Simulation summary

scandium-doped wurtzite AlN (33.3% of cation sites), (0001) film at -1% biaxial strain, one quasi-random Al32Sc16N48 cell, lowest unconstrained path found for polarization reversal in 48 formula units
functional: GGA-PBEsol
remark: not checked against measurements
switching barrier E_b: 65.1 meV per formula unit

alpha-quartz SiO2 in P3221, Zr on Si's site next to a vacancy of O, charge -1, spin 1/2, about C1 symmetry, nucleus: Zr with 3 O at 1.98 to 2.01 Å, part of the defect and with the most spin
functional: HSE06
net spin within the atom's Voronoi cell: 0.640 electrons
l = 0 projected spin population in the atom's PAW sphere: 0.045 electrons
p-projected spin magnetization within the atom's PAW sphere: 0.005 electrons
integrated d spin density inside the atomic PAW sphere: 0.390 electrons
f-electron spin density integrated over the atomic PAW sphere: 0.001 electrons

amorphous Al2O3 with 7.2 OH per nm², reaction [C2H5S2]* + MoO2Cl2 → Cl* + [C2H5S2]MoO2Cl at a full inhibitor layer of 1,2-ethanedithiol (bound by ethanedithiol + OH* → C2H5S2* + H2O; 2.7 per nm²), less one molecule per cell,, 1.11 nm² cell, gas at 10 Pa
functional: transition-state theory on rev-vdW-DF2//r²SCAN+rVV10
remark: not checked against measurements; one patch of a glass that a learned potential made; the slab has a lower form; with estimated vibrations
log10 of the site-normalised net rate (s⁻¹) at 250 °C, parallel reactions not considered: 3.3
log10 of the site-normalised net rate (s⁻¹) at 400 °C, parallel reactions not considered: 2.2
log10 of the site-normalised net rate (s⁻¹) at 550 °C, parallel reactions not considered: 1.6

CHOH_ads → COH_ads + H_ads on silicon-terminated Mo5Si3(110)
functional: RPBE//rev-vdW-DF2
remark: not checked against measurements
reaction energy E_rxn, non-interacting separate adsorbates: -0.74 eV

Cp adsorbed on Ni(111)
functional: optB88-vdW//rev-vdW-DF2
remark: the same calculation in rev-vdW-DF2 missed its lab check
ΔE_f [CH4(g)/H2(g) reference]: 4.25 eV

Cl-covered Ru(0001) (6.0 Cl atoms per nm² on the terrace), etch step *RuCl2 + *Cl → RuCl3(g) (the Ru is an adatom, and takes Cl from the terrace), 1.01 nm² cell
functional: r²SCAN+rVV10
ZPE correction to the activation energy: -0.01 eV

clean (100) surface of TiN, reaction Mo(NMe2)4 → C8H23MoN4* + H* (by C-H scission, on the surface's metal atoms; Mo(NMe2)4 = tetrakis(dimethylamido)molybdenum) at a full inhibitor layer of acetic acid (bound by AcOH → C2H3O2* + ½ H2; 5.6 per nm²), 1.78 nm² cell, gas at 10 Pa
functional: transition-state theory on r²SCAN+rVV10
remark: not checked against measurements; from a constrained structure, not a true saddle; with estimated vibrations
log10 of the reaction probability at 250 °C: -38.0

a-In–Ga–Zn–O with cation ratio In:Ga:Zn = 1:4:1, O atom (bonded to 2 In and 1 Ga; to 2 In and 2 Ga without the defect; 2.41 Å from the defect) at an O vacancy holding one H (charge +1; as H on metal; the missing O was bonded to 1 In and 2 Ga; nearest metals Ga at 1.7 Å, Ga at 1.9 Å, In at 2.2 Å, Ga at 3.4 Å and In at 3.4 Å)
functional: LAK on r²SCAN geometries
remark: such values missed their lab check; a learned potential made the glass
¹⁷O NMR quadrupolar coupling parameter C_Q: 4.31 MHz

C on O's site in a stack of amorphous HfO2 between TiN(001) electrodes with 5.2 more O per nm², in the electrode's outer plane at interface 1, at a site bonded to 1 Hf + 1 Ti, 8.6×10¹³ per cm²
functional: LAK
remark: one site in one model; the defect moves or rebonds away from this site
carbon Bader charge: -0.86 e

4H-carborundum in P63mc, Cu incorporated on the C sublattice, 4H polytype, quasi-cubic (k) C site, charge +3, Cu relaxed off the site
functional: HSE06 (partly with r²SCAN force constants) + T-matrix
remark: not checked against measurements; the defect's scattering is probably a little low; a weak resonance can come from the cell's size; from a small supercell, whose images affect the defect strongly
resonance frequency for phonon scattering: 2.8 THz

a-In–Ga–Zn–O with cation ratio In:Ga:Zn = 1:3:2, Ga atom (bonded to 4 O; 3.10 Å from the defect) at an O vacancy holding one H (charge +1; as H on metal; the missing O was bonded to 1 In, 1 Ga and 1 Zn; nearest metals Zn at 1.7 Å, Ga at 2.0 Å, In at 2.6 Å, Ga at 3.1 Å and Ga at 3.2 Å)
functional: HSE06 on r²SCAN geometries
remark: such values missed their lab check; a learned potential made the glass
C_Q (e²qQ/h) of ⁷¹Ga: 17.0 MHz

the gas-phase dissociation Al(Me-amd)⁻ → Al + Me-amd⁻, Me-amd: N,N'-dimethylacetamidinato
functional: ωB97M-V//ωB97X-D3(BJ)
remark: not checked against measurements; the ion is at best metastable; a dipole-bound anion wouldn't show in this basis
energy change on dissociation at 0 K: 2.27 eV